DFT results

Compound  Space group  Case  Functional  Remark  Result
C14H10N4S4  C2/m  -  rVV10  -  average DOS within approximately ±0.4 eV of the Fermi level 0.179 states/eV per atom
Au8AgIn2  C2/m  -  DFT (r2SCAN)  -  average DOS within approximately ±0.4 eV of the Fermi level 0.280 states/eV per atom
Fe6B3N2  R-3m  at 6 GPa  OFR2  doubtful  average DOS within approximately ±0.4 eV of the Fermi level 0.731 states/eV per atom; spin polarization near EF -8.48 %; largest atomic spin magnetic moment 1.762 Bohr magnetons
niobium molybdenum selenide (Nb2Mo3Se10)  Cm  -  r2SCAN+rVV10  -  average DOS within approximately ±0.4 eV of the Fermi level 0.282 states/eV per atom
Sn5Pb4Si3  P3m1  at 1 GPa  DFT-PBEsol  -  average DOS within approximately ±0.4 eV of the Fermi level 0.246 states/eV per atom
tin manganese telluride (Sn2MnTe4)  C2/m  spins 120° spiral  optB86b-vdW  -  average DOS within approximately ±0.4 eV of the Fermi level 0.453 states/eV per atom; largest atomic spin magnetic moment 3.560 Bohr magnetons; E − E(FM start) -8.550 meV per Mn atom
Sn2Pt3S5Se5  P3m1  -  rev-vdW-DF2  -  average DOS within approximately ±0.4 eV of the Fermi level 0.147 states/eV per atom
Cu4MgCd3Bi4  P-43m  -  vdW-DF3-opt1  -  average DOS within approximately ±0.4 eV of the Fermi level 0.318 states/eV per atom